- pristine Co(0001), ordered monolayer of the thiol C11H24OS (R-SH → RS* + ½ H2, R = 11-hydroxyundecyl), 2-molecule cell, 5.44 molecules/nm²: rev-vdW-DF2 (remark: not checked against measurements; uncertain by about 0.2 μB) ΔM_spin of the FM slab upon adsorption -0.5 μB per molecule